Computed values

## Cd4 Mg4 S4 Se1 Te3 [I4/mmm, #139]
DFT-r2SCAN results
remark: doubtful: the cell and its end members may not have kept one structure
mixing energy relative to MgCdSSe and MgCdSTe in the P4/mmm structure: 7.929 meV/atom